Simulation summary

DD-PBE0 on HSE06 geometries gives the Pt(Zn) defect in ZnO (charge +2, spin 1, about C3v symmetry, nucleus: Zn with 4 O at 1.94 to 2.02 Å, 3.36 Å from the atom with the most spin, mean of 6 alike) (remark: the ground state is unsure) a ⁶⁷Zn quadrupolar coupling constant C_Q of 17.3 MHz and a Voronoi atomic spin population ρ of 0.009 electrons.